| Formula | Symmetry | Theory | Result | expt. |
|---|---|---|---|---|
| Y4PS3 | No. 65 | r2SCAN meta-GGA | elastic constant (C11) 164 GPa; elastic constant (C12) 27.7 GPa; elastic constant (C13) 88.5 GPa; elastic constant (C22) 225 GPa; elastic constant (C23) 29.5 GPa; elastic constant (C33) 168 GPa | - |
| Au2La3N | No. 63 | r2SCAN meta-GGA | unscreened plasma energy of free electrons 2.60 eV; least unscreened plasma energy over polarisations 1.46 eV; lowest plasmon 11.64 eV; plasmonic quality −ε1/ε2 at 633 nm 0.42; sunlight absorbed by an opaque piece 47 %; daylight through a 10 nm film 52 % | - |
| hexagonal close-packed La | - | r2SCAN meta-GGA | shear modulus 6.9 GPa; Young's modulus 19.0 GPa; Poisson ratio 0.37; density 6.08 g/cm³; hydrostatic bulk modulus 23.5 GPa; universal anisotropy index 1.0 | La (A3 (hexagonal), P63/mmc): Poisson's ratio 0.288; La (dhcp, P63/mmc): bulk modulus 24.3 GPa; La (hexagonal, P63/mmc): Young's modulus 38.4 GPa (298 K); La (α hcp, P63/mmc): density 6.174 g/cm³ (293 K, X-ray); La (α, P63/mmc): shear modulus 14.3 GPa (298 K) |
| ordered RbSbTe1.5S0.5 | No. 1 | r²SCAN+rVV10 | volume 39.1 Å³ per atom | - |